DFT results

Compound  Symmetry  Method  Surface energy [J/m2]
NdSe₂(100)  P2₁/c, monoclinic  r2SCAN+rVV10  0.7
Al₃Ru(111)  P4₂/mnm, tetragonal  r2SCAN+rVV10  1.9